| Crystal | Space group | System | Method | Remark | Isotropic ⁶⁹Ga hyperfine coupling a [MHz] | Axial ⁶⁹Ga hyperfine coupling b (A∥ = a + 2b) [MHz] |
|---|---|---|---|---|---|---|
| Ga1 N1 | - | nitrogen-site germanium, charge 0, spin 1/2, about C1 symmetry, nucleus: Ga with 4 N at 1.93 to 1.95 Å, 4.94 Å from the atom with the most spin | DD-PBE0 on HSE06 geometries | the isotropic part lacks core polarization | 26.6 | 3.00 |
| β-Ga2O3 | C2/m | gallium-site nickel, charge 0, spin 1/2, on the Ga site with 6 O at a mean 2.00 Å, about C1 symmetry, nucleus: Ga with 4 O at 1.81 to 1.87 Å, 3.37 Å from the atom with the most spin | DD-PBE0 on HSE06 geometries | the isotropic part lacks core polarization | 8.96 | 1.79 |